First-principles data

Ca2Ag3Ga4Al (No. 115) by DFT-LDA → DOS within ~0.4 eV of EF 0.416 states/eV per atom
SrZn11 (I41/amd), Hg substituting for Zn (site 1 of 3), 1 in 22 by HSE03 → DOS within ~0.4 eV of EF 0.186 states/eV per atom